With DFT (r2SCAN), we obtain for Sc3Ti3Mn6Ge4Si2 (space group P-62m, no. 189) a maximum local magnetic moment of 3.06 μB, a μ_0M_s of 0.60 T, a magnitude of the spin polarisation P at the Fermi energy of 4 % and a FM stabilisation energy against the most favourable competing order of 47 meV per magnetic atom. With DFT (r2SCAN), we obtain for Tl3HgNi4O14 (space group R-3m) a maximum local magnetic moment of 0.18 μB, a μ_0M_s of 0.00 T and a FM stabilisation energy against the most favourable competing order of -10 meV per magnetic atom. Calculations on Sn4C (space group P21/m, no. 11) with DFT (r2SCAN) yield a maximum local magnetic moment of 0.10 μB, a μ_0M_s of 0.00 T and a magnitude of the spin polarisation P at the Fermi energy of 6 %. Calculations on Cd3Cr9TeS15 (space group Pm, no. 6) with DFT (r2SCAN) yield a maximum local magnetic moment of 3.28 μB, a μ_0M_s of 0.60 T and a FM stabilisation energy against the most favourable competing order of 4 meV per magnetic atom. Calculations on BaTi5GaN2 (space group P4/mmm) with DFT (r2SCAN) (remark: the magnetic order is undecided) yield a maximum local magnetic moment of 0.37 μB, a μ_0M_s of 0.14 T, a magnitude of the spin polarisation P at the Fermi energy of 12 % and a FM stabilisation energy against the most favourable competing order of 5 meV per magnetic atom. Calculations on Eu2Si (space group Pnma, no. 62) with DFT (r2SCAN) yield a maximum local magnetic moment of 6.86 μB, a μ_0M_s of 1.88 T, a magnitude of the spin polarisation P at the Fermi energy of 100 % and a FM stabilisation energy against the most favourable competing order of 22 meV per magnetic atom. With DFT (r2SCAN), we obtain for Co7Al (space group P-6m2) a maximum local magnetic moment of 1.95 μB, a μ_0M_s of 1.54 T, a magnitude of the spin polarisation P at the Fermi energy of 66 % and a FM stabilisation energy against the most favourable competing order of 124 meV per magnetic atom. With r²SCAN+rVV10, we obtain for Fe3Ni3Sb4 (space group C2/m) (remark: the magnetic order is undecided) a maximum local magnetic moment of 2.84 μB, a μ_0M_s of 0.57 T and a magnitude of the spin polarisation P at the Fermi energy of 26 %.